a-InGaO (In:Ga = 3:1), O atom (bonded to 2 In and 1 Ga; 2.97 Å from the defect) at interstitial H (charge -1; as H on metal; nearest metals In at 1.8 Å, In at 2.0 Å, Ga at 2.8 Å, In at 3.0 Å and Ga at 3.7 Å); HSE06 on r2SCAN geometries (remark: such values missed their lab check; a learned potential made the glass; usually not the lowest form at this charge); ¹⁷O quadrupolar coupling constant C_Q 5.96 MHz
clean (111) surface of iridium, N atom (in C6H18N3Si; bonded to 2 C and Si, and to Ir of the surface; one of 2 alike) of reacted SiH(NMe2)3 (split into C6H18N3Si (on Ir) and H (on Ir)), adsorption density 0.98 nm⁻²; r2SCAN ΔSCF on r2SCAN+rVV10 geometries (remark: its lab check passed, but had no case like this; other products may be lower); N 1s core-level binding energy (CLBE, Fermi-level reference, aligned to one measured peak) 399.11 eV
normal-density SiO2 continuous random network generated by bond switching, one H2O molecule, site of lowest insertion energy in one supercell, nearest atom of the unperturbed glass 2.62 Å from its center, tightest contact H–O 2.00 Å, thermal motion neglected; r2SCAN+rVV10 (remark: the glass is a bond-switching model); 7th highest guest harmonic frequency in the frozen-host approximation 210 cm⁻¹; 8th highest guest harmonic frequency in the frozen-host approximation 150 cm⁻¹; 9th highest guest harmonic frequency in the frozen-host approximation 80 cm⁻¹
gas-phase dissociation WCl5(PMe3) → WCl4(PMe3) + Cl; B2GP-PLYP-D3(BJ)//ωB97X-D3(BJ) (remark: not checked against measurements); bond dissociation energy at 0 K 2.80 eV
(2×1)-reconstructed Si(100) surface with each dimer atom capped by one Cl, surface Si atom (bonded to Cl and 2 Si, and to O of the adsorbate; 1.9 Å below the adsorbate-free surface's top heavy atom) beside reacted MeCHO (inserted into a surface Si-Si bond), adsorption density 0.85 nm⁻²; PBEsol ΔSCF on r2SCAN+rVV10 geometries (remark: other products may be lower); Si 2p3/2 core ionization energy (relative to the vacuum level of the surface with no adsorbate, calibrated using one experimental peak) 106.33 eV; XPS chemical shift of Si 2p3/2 from the substrate component 1.32 eV
bare molybdenum(110), reaction MoCp2H2 → C10H11Mo* + H* (by C-H scission; MoCp2H2 = bis(cyclopentadienyl)dihydridomolybdenum), lateral cell area: 1.12 nm²; optB88-vdW//r2SCAN+rVV10 (remark: r2SCAN+rVV10 missed its lab check on barriers); saddle-point energy relative to the isolated reactants -2.55 eV
NiAl (Pm-3m), free-standing 0.47 nm diameter [110] nanowire, 6 atoms per repeat, as Al3Ni3, 300 K, current along the wire; RPBE on rescaled r2SCAN geometries (remark: not checked against measurements; functionals differ widely on its moments; its moments gain little, and may vanish with more k-points); ballistic conductance G_b 3.79 G₀; area-specific ballistic conductance G_bal/A 1.63 ×10¹⁵ S/m²; (G_bal/A)/(G_bal/A)_bulk 1.63; σ/σ_bulk in the constant relaxation time approximation with τ = τ_bulk 1.54
M-phase (P21/c) Hf0.5Zr0.5O2 (001) film with 6 layers of metal ions and vacuum on both sides, Hf/Zr alternating plane by plane, after adsorption of 2 NH3 per side per 27 Å² cell; PBEsol on r2SCAN+rVV10 geometries (remark: not checked against measurements; sensitive to the arrangement of H); size of the vacuum-level shift from one face to the other 0.16 eV